Calculated properties

| Formula | Space group | Case | Functional | Remark | Result |
|---|---|---|---|---|---|
| Ir3B2(010) slab | Fdd2, No. 43 | 6.0 Å film | MACE-MPA-0 (machine-learned potential) | - | surface energy 2.59 J m-2 |
| Rb2SiH5F | I4mm | neutral F vacancy, 36-atom cell | SOGGA | - | net magnetic moment of the simulation cell (spin only) 1 Bohr magnetons; largest local magnetic moment (spin contribution) 0.097 Bohr magnetons |
| CsAuS | Cmcm, No. 63 | - | TM | - | mean atomic volume 31.7 Å3/atom |
| LiBr (lithium bromide) | - | film, in (11-20) orientation,, about 8 Å thick, with I for the outermost Br | HSE06 | - | ionization energy 7.64 eV |
| La4Sb3Bi | I4/mmm, No. 139 | Sb-site Te (site 2 of 2), 1 in 12 | r2SCAN | - | substitution energy E_sub -1.10 eV |
| UPt(11-20) slab | R-3m, No. 166 | 7.1 Å film | HSE06 | doubtful: it includes the strain energy of another functional's geometry | surface energy 1.13 J m-2 |
| Ca2CoSn8 | P4/mmm, No. 123 | - | TPSS | - | density of electronic states g(E) within roughly 0.4 eV on either side of the Fermi level 0.455 states/eV per atom |
| Ca2LaInSe2S2 | P2/m | - | HSE06 | - | formation enthalpy -1.82 eV/atom |